Calculated properties

orthorhombic ordered Hg0.6Zn0.4Te (space group #44) by HSE12 => mean electron effective mass 0.06 m_e
monoclinic BaSrBi4S12 (space group #12) by HSE12 => mean electron effective mass 0.24 m_e
tetragonal K2CdGeO4 (space group #82) by DFT-PBEsol => mean electron effective mass 0.39 m_e
trigonal GaSF (space group #156) by r²SCAN+D3(BJ) => mean electron effective mass 0.28 m_e
orthorhombic Al2GeO5 (space group #63) by vdW-DF3-opt2 => mean electron effective mass 0.44 m_e
monoclinic Sr2ZnNAs (space group #11) by MS-PBEl => mean electron effective mass 0.70 m_e
rhombohedral SrPtO3 (space group #148) by HSEsol+SOC => mean electron effective mass 2.94 m_e
Mg4Ga2BiSbN8 (space group Pm) by DFT-r2SCAN => mean electron effective mass 0.15 m_e
CsKCdPbO4 (space group P2/m) by mBEEF => mean electron effective mass 0.40 m_e
orthorhombic Cs3H2F (space group #71) by DFT-r2SCAN (remark: doubtful) => mean electron effective mass 0.78 m_e
NaGaSe2 (space group I-42d) by SOGGA => mean electron effective mass 0.19 m_e
Ba2LuScAu2Te6 (space group C2/m) by DFT-r2SCAN => mean electron effective mass 0.91 m_e
monoclinic RhSbSe4 (space group #12) by N12 => mean electron effective mass 2.22 m_e
orthorhombic Sb4SiSe4S4 (space group #44) by MS2 => mean electron effective mass 0.28 m_e
MgLa2SiO6 (space group I4/m) by rMS-RPBEl => mean electron effective mass 0.61 m_e
orthorhombic MoSSe (space group #58), 2D sheet, 3L by DFT (LDA) (remark: doubtful) => mean electron effective mass 0.63 m_e
orthorhombic Cs3RbAu4O4 (space group #44) by DFT-PBEsol => mean electron effective mass 0.30 m_e
Lu2SiGeO7 (space group Cm) by TPSS => mean electron effective mass 0.39 m_e
monoclinic Ba3Sr2SnS6 (space group #5) by DFT-PBEsol (remark: doubtful) => mean electron effective mass 0.45 m_e
Na2RaSnSe4 (space group I-42m) by MS-PBEl => mean electron effective mass 0.30 m_e
GeN3Br (space group P21/m) by DFT-PBEsol => mean electron effective mass 1.72 m_e
tetragonal Sr4Ca4Si3Ge (space group #107) by optPBE-vdW => mean electron effective mass 0.37 m_e
rhombohedral B12SbP (space group #160) by WC => mean electron effective mass 0.34 m_e
Cd2HgO3 (space group Cc) by rev-vdW-DF2 => mean electron effective mass 1.85 m_e
orthorhombic SrCaSe2S2 (space group #30) by GLLB-SC => mean electron effective mass 0.50 m_e
rhombohedral InGaSTe (space group #160), 2D sheet, 2L by DFT (LDA) => mean electron effective mass 0.15 m_e
monoclinic ordered Cs0.6Rb0.4I (space group #12) by DFT-r2SCAN => mean electron effective mass 0.35 m_e
monoclinic ordered Bi2S0.5Se2.5 (space group #8) by PBEsol+D3(BJ) => mean electron effective mass 0.15 m_e
Zr4O4TeS3 (space group Cm) by r²SCAN+D3(BJ) (remark: doubtful: the gap is so narrow that the bands may be inverted) => mean electron effective mass 0.98 m_e
monoclinic CdPb5S6 (space group #12) by DFT-PBEsol (remark: doubtful) => mean electron effective mass 0.20 m_e
monoclinic Mg4ZnS4Te (space group #8) by DFT-r2SCAN => mean electron effective mass 0.25 m_e
monoclinic K2PbSnGeSe4 (space group #8) by DFT-PBEsol (remark: doubtful) => mean electron effective mass 0.44 m_e